DFT results

Calculations on an Ag dopant on a Ti site in rutile TiO2 (space group #136) (charge 0, spin 1/2, about D2h symmetry, nucleus: Ti with 6 O at 1.92 to 2.02 Å, 2.97 Å from the atom with the most spin, mean of 2 alike) with DD-PBE0 on HSE06 geometries (remark: not checked against measurements; this charge is never the stable one) yield a quadrupole coupling eQVzz/h of ⁴⁷Ti of -23.2 MHz.

Calculations on Na on Sr's site next to Sc on Ti's site in tetragonal SrTiO3 (space group I4/mcm) (charge -1, spin 1/2, about C1 symmetry, nucleus: Ti with 6 O at 1.86 to 2.07 Å, 2.05 Å from the atom with the most spin) with r²SCAN on HSE06 geometries (remark: this charge is never the stable one; some of the distortion may be the host's own) yield a quadrupole coupling eQVzz/h of ⁴⁷Ti of -27.9 MHz and a net spin on the atom (in its Voronoi cell) of -0.027 electrons.

With DFT-HSE06, we obtain for the Si-Ti pair (Si_{Hf}–Ti_{Hf}) in m-HfO2 (charge -1, spin 1/2, about C1 symmetry, nucleus: Ti with 7 O at 2.01 to 2.33 Å and 1 Si at 2.83 Å, part of the defect and with the most spin) (remark: not checked against measurements) a quadrupole coupling eQVzz/h of ⁴⁷Ti of -49.5 MHz and a field-gradient asymmetry η of 0.40.